formula  symmetry  theory  remark  ΔE<sub>mix</sub> vs. Fd-3m ZnAg and Fd-3m ZnCu [meV atom⁻¹]
orthorhombic Zn<sub>2</sub>CuAg  Imma, no. 74  PBEsol  doubtful: the cell and its end members may not have kept one structure  30.40